DFT results

orthorhombic Al3ZnPd (space group Cmce, #64); r²SCAN; interband imaginary permittivity ε″ at 0.5 eV: 123; interband imaginary permittivity ε″ at 0.75 eV: 65; interband imaginary permittivity ε″ at 1 eV: 39; interband imaginary permittivity ε″ at 1.25 eV: 29; interband imaginary permittivity ε″ at 1.5 eV: 40; interband imaginary permittivity ε″ at 2 eV: 42
CsNa2PS4 (space group I-42m); r²SCAN+rVV10; in-plane (ab) electron effective mass: 0.94 m₀; me*[001]: 0.56 m₀
triclinic Cu6Li7O12 (space group P-1, #2); r²SCAN; electronic DOS at the Fermi energy: 0.17 per eV per atom
monoclinic MnAg3F6 (space group P2_1/c, #14); r²SCAN+U; Pugh ratio (K/G): 5.82; speed of longitudinal sound waves: 3.49 km/s; shear sound velocity: 1.30 km/s; vm: 1.48 km/s; ΘD: 183 K; κ_min: 0.59 W/m-K